DFT results

Within r²SCAN+rVV10 on rev-vdW-DF2 geometries, an ordered monolayer of the carboxylic acid C5H10O2 (R-COOH → RCOO* + ½ H2, R = butyl) on bare Ta(110) (5.21 molecules per nm², 2 per cell) (remark: not checked against measurements; a carboxylate has bent over, and binds through its carbon too) is found to have a grafting energy per molecule from the vapour onto the ungrafted surface (favourable when negative) of -3.79 eV.